Calculations on Co4Ag4CuRu3 [Cm] with r2SCAN meta-GGA (remark: doubtful: the cell and its end members may not have kept one structure) yield a formation energy referenced to the P2/m phases of CoAgCu and CoAgRu of 9.891 meV atom⁻¹.